Within DFT-PBEsol, CeOsSi in P4/nmm, #129 is found to have a PBEsol gap of the bands other than f, at the valence in the Hubbard-I limit of 0.0 eV.
perovskite GaNdO₃ was studied in DFT-PBEsol, where its PBEsol gap of the bands other than f, at the valence in the Hubbard-I limit equals 3.7 eV.